First-principles data

Task: estimate the SevenNet-0 (machine-learned potential) result for TiPdCuAu (I-4m2).
Answer: formation energy per atom -0.43 eV atom⁻¹

Task: estimate the SevenNet-l3i5+D3(BJ) (machine-learned potential) result for LaFBrI (R3m).
Answer: formation energy per atom -2.83 eV atom⁻¹

Task: estimate the r2SCAN result for AcLaTl2S4 (P2/m).
Answer: formation energy per atom -1.76 eV atom⁻¹

Q: What does rev-vdW-DF2 give for Sc2Au3Zn (P-3m1) (remark: doubtful: it includes the strain energy of another functional's geometry)?
A: The formation energy per atom is -0.73 eV atom⁻¹.

Task: estimate the PBEsol result for Zn₄S₂SeTe (Amm2).
Answer: formation energy per atom -0.64 eV atom⁻¹

Task: estimate the AM05 result for NbRu3 (I4/mmm) (remark: doubtful: it includes the strain energy of another functional's geometry).
Answer: formation energy per atom -0.06 eV atom⁻¹

Q: What does SCAN+rVV10 give for NiAu₃ (P4/mmm) (remark: doubtful: it includes the strain energy of another functional's geometry)?
A: The formation energy per atom is 0.04 eV atom⁻¹.

Q: What does LDA give for HfIr₂Cu (P4/mmm)?
A: The formation energy per atom is -0.60 eV atom⁻¹.

Q: What does optB86b-vdW give for Ru₄Ni₂Al₃Ga₃ (I4/mmm) (remark: doubtful: it includes the strain energy of another functional's geometry)?
A: The formation energy per atom is -0.49 eV atom⁻¹.

Task: estimate the r2SCAN result for In3GaP3As (Cm).
Answer: formation energy per atom -0.38 eV atom⁻¹

Q: What does TM give for PbCdSSe (P3m1)?
A: The formation energy per atom is -0.53 eV atom⁻¹.

Q: What does PET-OMat-S (machine-learned potential) give for ordered Zn₀.₅Cd₀.₅Se (P4/mmm)?
A: The formation energy per atom is -0.40 eV atom⁻¹.

Task: estimate the vdW-DF3-opt1 result for Rb₂CdSnBr₆ (R3).
Answer: formation energy per atom -1.46 eV atom⁻¹

Task: estimate the r2SCAN result for Mg₂Be₃S₂Se₃ (R3m).
Answer: formation energy per atom -1.15 eV atom⁻¹

Task: estimate the LDA result for PtNi3 (R-3m) (remark: doubtful: it includes the strain energy of another functional's geometry).
Answer: formation energy per atom 0.08 eV atom⁻¹

Task: estimate the RPA@r2SCAN result for PdInSn (F-43m).
Answer: formation energy per atom -0.45 eV atom⁻¹

Q: What does r2SCAN give for MoIr₂ (Cmcm)?
A: The formation energy per atom is -0.32 eV atom⁻¹.

Q: What does r2SCAN give for SrAg₂SeTe (P3m1)?
A: The formation energy per atom is -0.94 eV atom⁻¹.

Q: What does PBEsol give for Sc₆Sn₂N (Fm-3m)?
A: The formation energy per atom is -0.92 eV atom⁻¹.

Task: estimate the PBEsol result for NiAu₂Si (I-4m2).
Answer: formation energy per atom 0.02 eV atom⁻¹

Q: What does LDA give for ScCo₂Pb (Fm-3m)?
A: The formation energy per atom is -0.20 eV atom⁻¹.

Task: estimate the MACE-MPA-0 (machine-learned potential) result for AlPOTe3 (P1).
Answer: formation energy per atom -0.65 eV atom⁻¹

Task: estimate the LDA result for MoP₂ (molybdenum diphosphide) (C2/m).
Answer: formation energy per atom -0.63 eV atom⁻¹

Q: What does HSE06 give for Mg₂YPd₂ (I4/mmm)?
A: The formation energy per atom is -0.74 eV atom⁻¹.